DFT results

1. amorphous SiO2 with a surface Si-CH3 density of 4.1 nm⁻², C atom (in C2H6Al; bonded to 3 H and Al; one of 2 alike) of reacted AlMe3 (split into C2H6Al (on O) and CH3 (on Si)), coverage 0.69 × 10¹⁴ cm⁻²: r2SCAN+rVV10 (remark: one small patch, and a learned potential made the glass; other products may be lower) bond distance R(C–H) 1.09 Å, bond distance R(C–Al) 1.94 Å, z coordinate relative to the highest non-hydrogen atom of the slab without adsorbate 1.8 Å
2. monoclinic HfO2(-111) hydroxylated to 2.3 bridged and 2.3 terminal OH groups/nm², C atom (bonded to 3 H and C) of intact adsorbed acetic acid, coverage 0.76 × 10¹⁴ cm⁻²: r2SCAN+rVV10 (remark: at best metastable, as a reacted form is lower) bond distance R(C–H) 1.09 Å, C–C bond length 1.49 Å, z coordinate relative to the highest non-hydrogen atom of the slab without adsorbate 2.1 Å
3. clean Si-Co-Si trilayer-terminated CoSi2(111), C atom (bonded to H, O and 2 C) of intact adsorbed AlMe2(OiPr), coverage 0.91 × 10¹⁴ cm⁻²: r2SCAN+rVV10 (remark: at best metastable, as a reacted form is lower) bond distance R(C–H) 1.10 Å, bond distance R(C–O) 1.48 Å, C–C bond length 1.51 Å, z coordinate relative to the highest non-hydrogen atom of the slab without adsorbate 2.6 Å
4. gaseous tetramethylsilane (SiMe4), C atom (bonded to 3 H and Si; one of 4 alike), free molecule: r2SCAN+rVV10 bond distance R(C–H) 1.09 Å, bond distance R(C–Si) 1.87 Å
5. bare Ru(0001), C atom (in C6H7; bonded to H and 2 C, and to Ru of the surface; one of 4 alike) of reacted Pt(MeCp)Me3 (split into C2H6Pt (on Ru), C6H7 (on Ru) and CH3 (on Ru)), coverage 0.99 per nm²: r2SCAN+rVV10 (remark: other products may be lower) bond distance R(C–H) 1.08 Å, minimum bond distance r_min(C–C) 1.43 Å, largest bond length d(C–C) 1.48 Å, length of the C-Ru bond to the substrate 2.24 Å, z coordinate relative to the highest non-hydrogen atom of the slab without adsorbate 2.2 Å
6. Mo(110)-(2×1) with 0.5 ML of O in threefold hollow sites, C atom (bonded to 2 H, C and Ga; one of 3 alike) of intact adsorbed GaEt3, coverage 0.89 × 10¹⁴ cm⁻²: r2SCAN+rVV10 (remark: at best metastable, as a reacted form is lower) bond distance R(C–H) 1.10 Å, C–C bond length 1.52 Å, bond distance R(C–Ga) 1.99 Å, z coordinate relative to the highest non-hydrogen atom of the slab without adsorbate 2.5 Å
7. clean (111) surface of copper, C atom (in CH3; bonded to 3 H, and to 3 Cu of the surface) of reacted (3-dimethylaminopropyl)dimethylindium (split into C6H15InN (on Cu) and CH3 (on Cu)), coverage 1.14 × 10¹⁴ cm⁻²: r2SCAN+rVV10 (remark: other products may be lower) bond distance R(C–H) 1.10 Å, closest C–Cu contact distance to the surface 2.19 Å, d_max(C–Cu) to the surface 2.24 Å, z coordinate relative to the highest non-hydrogen atom of the slab without adsorbate 1.7 Å
8. amorphous InGaZnO4 with 6.9 OH per nm², C atom (bonded to H and 2 C, and to Ga of the surface) of intact adsorbed InCp, coverage 0.86 per nm²: r2SCAN+rVV10 (remark: one small patch, and a learned potential made the glass; the surface is metastable, as it has a lower form; partly dissociated, with a bond stretched by over 18%) bond distance R(C–H) 1.09 Å, minimum bond distance r_min(C–C) 1.43 Å, largest bond length d(C–C) 1.45 Å, length of the C-Ga bond to the substrate 2.22 Å, z coordinate relative to the highest non-hydrogen atom of the slab without adsorbate -1.1 Å
9. amorphous Al2O3 with 7.2 OH per nm², C atom (in C12H31N4W; bonded to 3 H and C; one of 6 alike) of reacted W(NtBu)2(NMe2)2 (turned into C12H31N4W (with H from the slab, on O)), coverage 0.45 per nm²: r2SCAN+rVV10 (remark: one small patch, and a learned potential made the glass; the surface is metastable, as it has a lower form; other products may be lower) bond distance R(C–H) 1.09 Å, C–C bond length 1.53 Å, z coordinate relative to the highest non-hydrogen atom of the slab without adsorbate 4.3 Å
10. gaseous diethyl ether (Et2O), C atom (bonded to 3 H and C; one of 2 alike), free molecule: r2SCAN+rVV10 bond distance R(C–H) 1.09 Å, C–C bond length 1.51 Å
11. Si(100)-(2×1):H,OH with one of each on every dimer and all OH along the same edge of the row, C atom (bonded to 3 H and C; one of 2 alike) of intact adsorbed AlMe2(OiPr), coverage 0.85 × 10¹⁴ cm⁻²: r2SCAN+rVV10 bond distance R(C–H) 1.09 Å, C–C bond length 1.52 Å, z coordinate relative to the highest non-hydrogen atom of the slab without adsorbate 2.6 Å
12. hydroxylated wz-ZnO(0001) (5.6 μ-OH nm⁻²), C atom (in C2H5S; bonded to 2 H, C and S) of the adsorbed product of the step OH* + EtSH → SEt* + H2O, coverage 0.92 × 10¹⁴ cm⁻²: r2SCAN+rVV10 (remark: the slab has an unscreened polarization field; the product may have lower forms) bond distance R(C–H) 1.09 Å, C–C bond length 1.52 Å, bond distance R(C–S) 1.83 Å, z coordinate relative to the highest non-hydrogen atom of the slab without adsorbate 1.8 Å